Computed values

| formula | symmetry | case | method | remark | result |
|---|---|---|---|---|---|
| tetragonal PdCoFe | I4mm | - | PBEsol | - | average DOS within approximately ±0.2 eV of the Fermi level 0.822 states/eV per atom; average Fermi velocity 3.157 10⁵ m/s; DOS spin polarization near EF -63.04 %; maximum local spin moment 2.776 μ_B |
| cubic SnBi | Fm-3m | +1% uniaxial strain along [110] | PBE+D3(BJ) | doubtful: the k-mesh, or the interpolation on it, may be too coarse | average DOS within approximately ±0.2 eV of the Fermi level 0.574 states/eV per atom; average Fermi velocity 12.87 10⁵ m/s |
| Sc2YN3 | P-3m1 | -0.5% biaxial strain in the (0001) plane | LDA | - | average DOS within approximately ±0.2 eV of the Fermi level 0.032 states/eV per atom |
| monoclinic AuB3As3 | Pm | on the lattice of AuB3P3 | SCAN | - | average DOS within approximately ±0.2 eV of the Fermi level 0.144 states/eV per atom |